First-principles data

crystal & space group & case & theory & remark & result \\
\hline
hafnium oxide (HfO$_{2}$) & P2$_{1}$/c & monoclinic baddeleyite, a < b < c, β = 100°, under (100) biaxial tension with equal in-plane strains and zero out-of-plane normal stress & r2SCAN & - & in-plane normal stress along [010] at maximum stress (tension positive) 16.5 GPa; normal stress σ acting in the plane at 90° to [010], at the highest point of the stress-strain curve (σ > 0 in tension) 14.9 GPa; shortest interatomic distance d(Hf–O) at the highest stress for pairs that were neighbours before straining 2.05 angstrom; d$_{max}$(Hf–O) at peak stress over pairs that are neighbors at zero strain 2.51 angstrom; shortest O–O bond length at peak stress among bonds present in the unstrained crystal 2.49 angstrom; longest O–O bond length at peak stress (bonds as defined in the unstrained crystal) 2.62 angstrom \\
MoO$_{2}$F$_{2}$ on the (111) surface of molybdenum & - & - & optB88-vdW//rev-vdW-DF2 & the same calculation in rev-vdW-DF2 missed its lab check on binding energies & Gibbs adsorption energy within the harmonic approximation at 200 °C and 10 Pa -4.02 eV; Gibbs adsorption energy within the harmonic approximation at 300 °C and 10 Pa -3.73 eV; Gibbs adsorption energy within the harmonic approximation at 400 °C and 10 Pa -3.44 eV \\
gaseous BF(OH) & - & name: fluoro(hydroxo)boron & binary-encounter-Bethe (BEB) theory on Hartree-Fock orbitals with an ωB97M-V threshold & not checked against measurements & peak total electron-impact ionisation cross-section 4.25 Å²; electron ionization (EI) cross-section peak energy 100 eV \\
second transition state in the aqueous oxidation of the Si-Ge bond of SiH(GeH3)2-GeH3 (a cluster model of SiGe) by peracetic acid & - & 3 further explicit waters, etchant at 1 mol/L, multistep oxidation; at this point: Ge-O forms, Si-Ge breaks, O-O breaks and 2 H transfers & ωB97M-V/SMD//B3LYP-D4 & - & Wiberg bond index (WBI) for the Si-Ge bond to the departing group 0.76; q$_{IAO}$(central Si) 0.50 e; IAO atomic charge on the departing Ge atom 0.19 e \\
amorphous SiO$_{2}$ surface with an OH density of 4.1 nm⁻² & - & methoxytrimethylsilane adsorbed, in-plane cell area 1.45 nm² & transition-state theory on HSE06-D3(BJ)//r2SCAN+rVV10 & not checked against measurements; one patch of a glass that a learned potential made; the slab has a lower form & Arrhenius E$_{des}$ for intact molecular desorption at 250 °C 1.02 eV; 150 °C rate constant for desorption as the intact molecule, as log10(k/s⁻¹) 6.0; 250 °C rate constant for desorption as the intact molecule, as log10(k/s⁻¹) 8.3; 350 °C rate constant for desorption as the intact molecule, as log10(k/s⁻¹) 9.9; 450 °C rate constant for desorption as the intact molecule, as log10(k/s⁻¹) 11.0 \\
(10$\bar{1}$7)[1$\bar{2}$10] symmetric tilt GB in hcp Ru & - & - & LAK + Landauer transport & the same calculation in r2SCAN missed its lab check & RA 0.689 fΩ m²; 1 − T̄ (T̄ = mean electron transmission probability) 54.5 %; conductance per area from the Landauer formula 0.7903 ×10¹⁵ S/m² \\
amorphous multicomponent oxide with In, Ga and Zn cations in a mole ratio of 4:2:3 & - & Zn atom (neighbours O at 1.90, 1.97, 2.00 and 2.06 Å; nearest metal Zn at 3.18 Å; 2.22 Å from the defect) at interstitial H (charge +1; as a hydroxyl; nearest metals Zn at 2.2 Å, Zn at 2.6 Å, In at 2.6 Å, In at 2.7 Å and In at 2.8 Å) & HSE06 ΔSCF on r2SCAN geometries & not checked against measurements; a learned potential made the glass; without the cell's charged background, about 0.2 eV higher per unit of positive charge & zinc 2p core-level binding energy minus its mean value in the film without defects 0.04 eV \\
YIr4B4 & P42/n & r2SCAN structure & HSE06 & - & average Fermi velocity 4.59 ×10⁵ m/s \\
α-AlF3(01-12) at its fivefold site & - & reaction Al(CH3)* + F* + CH4(g) → Al(CH3)2* + HF(g) at a top Al atom (originally bonded to 5 F), 1.92 nm² cell & RPBE//r2SCAN+rVV10 & not checked against measurements; a state may be metastable & energy change on ligand uptake 2.93 eV \\
I-covered NiAl(110) at a coverage of 1.1 I atoms/nm², starting from the clean surface & - & removal of one surface atom as Ni(g), 0.92 nm² slab cell & rev-vdW-DF2//r2SCAN+rVV10 & not checked against measurements; an upper bound & removal energy of the most easily removed site found, with surface species providing any ligands 5.63 eV \\
rutile germanium dioxide & P4$_{2}$/mnm & silver dopant on a germanium site, ground-state structure at each charge state q & r2SCAN & not checked against measurements & min eig(P$_{ij}$), elastic dipole tensor, q = +1, E$_{F}$ − E$_{VBM}$ = 0 (positive for expansion) 6.9 eV; middle of the three eigenvalues of the elastic dipole P, charge state q = +1, Fermi level pinned at the VBM, P > 0 for expansion 8.3 eV; maximum eigenvalue of the elastic dipole tensor P$_{ij}$ for q = +1 and E$_{F}$ = E$_{VBM}$ (positive = expansive) 13.6 eV \\
bare C54-TiSi2(001) & - & Zn atom (bonded to 2 C, and to 2 Si and 2 Ti of the surface) of intact adsorbed ZnEt2, coverage 0.64 per nm² & RPBE ΔSCF on r2SCAN+rVV10 geometries & its lab check passed, but had no case like this; the thin slab distorts; the surface is metastable, as it has a lower form; its calibration, in a metal, may not carry over & Zn 2p3/2 binding energy (referenced to the Fermi level, calibrated to one measured line) 1021.49 eV \\
MoS$_{2}$ (2H polytype, P63/mmc) containing 7.7×10²⁰ Nb atoms per cm³ on 4.17% of its Mo lattice sites & - & layered bulk, neutral dopants in a periodic supercell, undoped r2SCAN+rVV10 lattice parameters, without SOC & r2SCAN on r2SCAN+rVV10 geometries & the same calculation in HSE06 missed its lab check & calculated bandgap shift of the undoped host with the same number of holes and a uniform compensating background 0.009 eV; Drude effective mass of the pure host with as many valence-band holes on a homogeneous negative background 0.861 m_e; unscreened plasma frequency ħω_p (undoped host, same hole density, compensating jellium) 1.11 eV \\
wurtzite zinc oxide & - & carbon dopant on an oxygen site, charge 0, spin 1, about C1 symmetry, nucleus: Zn with 3 O at 1.96 to 2.00 Å and 1 C at 2.01 Å, 2.01 Å from the atom with the most spin & PBEsol on HSE06 geometries & the isotropic part lacks core polarization & ⁶⁷Zn isotropic hyperfine interaction A$_{iso}$ 13.6 MHz; ⁶⁷Zn anisotropic hyperfine constant b (A∥ = a + 2b) 4.67 MHz \\
Ga-Zn-O in the amorphous phase (Ga:Zn at. ratio 1:1) & - & O atom (bonded to 1 Ga and 2 Zn; 3.09 Å from the defect) at interstitial H (charge -1; as H on metal; nearest metals Ga at 1.6 Å, Ga at 2.2 Å, Ga at 3.0 Å, Zn at 3.1 Å and Zn at 3.3 Å) & LAK on r2SCAN geometries & such values missed their lab check; a learned potential made the glass; usually not the lowest form at this charge & ¹⁷O C_Q -3.04 MHz \\
OH-terminated amorphous Al$_{2}$O$_{3}$ (7.2 OH nm⁻²) & - & surface O atom (bonded to 2 Al; 4.9 Å below the adsorbate-free surface's top heavy atom) beside reacted W(NtBu)2(NMe2)2 (turned into C12H31N4W (with H from the slab, on O)), surface concentration Γ = 0.45 nm⁻² & PBEsol ΔSCF on r2SCAN+rVV10 geometries & its lab check passed, but had no case like this; one small patch, and a learned potential made the glass; the surface is metastable, as it has a lower form; other products may be lower & O 1s core-electron binding energy (CEBE) from the adsorbate-free substrate's vacuum level on a scale anchored to one measured line 534.67 eV; O 1s binding energy shift relative to the substrate peak -1.37 eV \\
SiCl4 adsorbed on amorphous Si3N4 with 4.3 NH2 and 4.3 NH per nm² & - & coverage 0.86 per nm², intact & r2SCAN+rVV10 & one small patch, and a learned potential made the glass; the surface is metastable, as it has a lower form; a bond of the surface opens & E$_{def}$(surface) 2.40 eV; adsorbate deformation energy 3.23 eV; adsorbate-surface interaction energy E$_{int}$ at the adsorbed geometry -6.59 eV; nonlocal correlation contribution to the adsorption energy (dispersion) -0.48 eV; ΔZPE_ads 0.01 eV; largest harmonic wavenumber of the adsorbed species 564 1/cm \\
O vacancy–N complex near the amorphous Al$_{2}$O$_{3}$/bixbyite In$_{2}$O$_{3}$(001) interface & - & in the bixbyite In$_{2}$O$_{3}$ region, d = 4.7 Å from interface 1 & HSE06 & one site in one model; a metastable level; this method missed its lab check & +2/+1 thermodynamic transition level with respect to the VBM of bixbyite In$_{2}$O$_{3}$ 1.72 eV; +1/0 thermodynamic transition level with respect to the VBM of bixbyite In$_{2}$O$_{3}$ 1.48 eV \\
the gas-phase dissociative electron attachment e⁻ + ZrFCl2 → ZrFCl + Cl⁻ & - & - & ωB97M-V//ωB97X-D3(BJ) & not checked against measurements & thermochemical threshold at 0 K 1.77 eV \\
H interstitial in a monoclinic ZrO$_{2}$(010) stack sandwiched between TiN(001) electrodes, with 5.5 more O atoms per nm² & - & in monoclinic ZrO$_{2}$, 7.6 Å from the outermost electrode plane at interface 1, 9.2×10¹³ cm⁻² & r2SCAN & one site in one model; only one void was searched; not checked against measurements & defect formation energy at the electrode Fermi level, referenced to H$_{2}$ molecules 0.83 eV \\
gas-phase addition of H$_{2}$ to MoO$_{2}$Br$_{2}$ to form Mo(OH)$_{2}$Br$_{2}$ & - & - & PBE0-D3(BJ)//ωB97X-D3(BJ) & not checked against measurements & 298 K reaction enthalpy -1.5 kJ/mol \\
beryllium selenide (BeSe) & F$\bar{4}$3m & slip by 1/2[1-10] on (111), cut between bilayers, i.e. shuffle set & r2SCAN & not checked against measurements & unstable stacking fault energy γ$_{usf}$ with relaxation only normal to the slip plane 1443 mJ/m²; position of the unstable stacking fault as a fraction of the slip vector (normal relaxation only) 0.5; maximum restoring stress, relaxation along the plane normal only 13.07 GPa \\
diamond cubic silicon & Fd$\bar{3}$m & interstitial carbon, charge -1, Cs symmetry, local vibrational mode: the highest of 2 & r2SCAN & - & harmonic vibrational frequency shift on substituting ¹³C for the defect's ¹²C -31.9 1/cm \\
SnNi$_{2}$Sc$_{2}$ & P4/mbm & r2SCAN-optimized geometry & LAK & - & resistivity–mean free path product for transport along a, constant-λ approximation 19.7 ×10⁻¹⁶ Ω m²; ρ₀λ product along c (constant mean free path approximation) 7.04 ×10⁻¹⁶ Ω m²; resistivity-mean free path product ρλ in the constant-λ approximation (from the orientationally averaged conductivity) 12.3 ×10⁻¹⁶ Ω m² \\
In-Ga-O in the amorphous phase (In:Ga at. ratio 1:5) & - & Ga atom (bonded to 4 O; to 5 O without the defect; 2.96 Å from the defect) at interstitial H (charge -1; as a hydroxyl; nearest metals Ga at 2.5 Å, Ga at 2.5 Å, Ga at 2.7 Å, Ga at 3.0 Å and Ga at 3.1 Å) & r2SCAN & not checked against measurements; a learned potential made the glass; metals trap two of the electrons, and in HSE06 such forms are almost never as stable as charge +1; includes a lasting rearrangement of the glass; without the cell's charged background, about 0.2 eV higher per unit of positive charge; with the core hole its sign may differ & Ga 1s binding energy shift in the initial-state approximation, relative to the Ga mean in the pristine film -0.33 eV; Ga 1s BE shift (initial state only, same atom, defective minus pristine) -0.06 eV \\
clean W(110) & - & reaction MeSH → SMe* + H* (by S-H scission; MeSH = methanethiol), in-plane cell area 1.13 nm², pressure of the gas 10 Pa & transition-state theory on optB88-vdW//r2SCAN+rVV10 & r2SCAN+rVV10 missed its lab check on sticking probabilities; an upper limit; no saddle was found & log10 of the net rate per site in s⁻¹ at 150 °C, ignoring competing reactions 4.6; log10 of the net rate per site in s⁻¹ at 250 °C, ignoring competing reactions 4.5; log10 of the net rate per site in s⁻¹ at 350 °C, ignoring competing reactions 4.5; log10 of the net rate per site in s⁻¹ at 450 °C, ignoring competing reactions 4.5 \\
(103) boundary between twin-related grains of MnP-type NiSi & - & - & r2SCAN + Landauer transport & this method missed its lab check on pure metals' clean boundaries; a lower structure may exist & RA 2.22 fΩ m²; 1 − T̄ (T̄ = mean electron transmission probability) 55.4 %; conductance per area from the Landauer formula 0.2500 ×10¹⁵ S/m² \\
gas-phase reaction Sc(OEt)3 → Sc(OH)(OEt)2 + C2H4 & - & - & transition-state theory on ωB97M(2)//PBE0-D3(BJ) & not checked against measurements & lg(k∞/s⁻¹) at T = 200 °C -17.8; lg(k∞/s⁻¹) at T = 300 °C -12.3; lg(k∞/s⁻¹) at T = 400 °C -8.5 \\
amorphous In-Ga-Zn oxide (In:Ga:Zn = 3:2:1) & - & O atom (bonded to 2 In, 1 Ga and 1 Zn; to 1 In, 1 Ga and 1 Zn without the defect; 3.04 Å from the defect) at an O vacancy holding two H (charge 0; as two H on metals; the missing O was bonded to 2 In and 1 Zn; nearest metals In at 2.0 Å, Zn at 2.3 Å, In at 2.4 Å, Ga at 2.8 Å and Ga at 3.4 Å) & HSE06 on r2SCAN geometries & such values missed their lab check; a learned potential made the glass & ¹⁷O C_Q -3.27 MHz \\
In-Ga-O in the amorphous phase (In:Ga at. ratio 2:1) & - & Ga atom (neighbours O at 1.83, 1.87 and 1.88 Å; H at 1.54 Å; nearest metal In at 3.22 Å; 1.54 Å from the defect) at interstitial H (charge -1; as H on metal; nearest metals Ga at 1.5 Å, Ga at 2.6 Å, Ga at 2.9 Å, In at 2.9 Å and In at 3.3 Å) & r2SCAN ΔSCF & not checked against measurements; a learned potential made the glass; usually not the lowest form at this charge; includes a lasting rearrangement of the glass; without the cell's charged background, about 0.2 eV higher per unit of positive charge & gallium 2p core-level binding energy minus its mean value in the film without defects -0.63 eV \\
zircon-type hafnium silicate & - & bismuth dopant on a hafnium site, ground-state structure at each charge state q & r2SCAN & not checked against measurements & (0/+) charge transition level above the VBM 1.12 eV; pressure derivative of the (+1/0) level position above the valence-band maximum 37 meV/GPa; pressure coefficient of the depth of the (+1/0) charge transition level below the conduction band edge -12 meV/GPa \\
HF-covered GaN(10$\bar{1}$0) (6.1 HF/nm², initially bare) & - & 0.99 nm² slab cell & r2SCAN+rVV10 & from a provisional projection & mean ICOHP per H-N bond, added H with 1 N neighbors -8.72 eV; mean BO(H–N) by ICOBI, added H bonded to 1 N 0.83 \\